{"compound": "NaLiTa2O6", "space_group": "R3", "system": "neutral antisite tantalum on the lithium sublattice (Ta(Li)), supercell of 40 atoms", "method": "PBE", "remark": "doubtful: the moment doesn't fit the electron count, so bands are partly filled on this k-mesh", "net spin moment of the cell [μB]": 0.738, "largest spin moment on one atom [μB]": 0.073}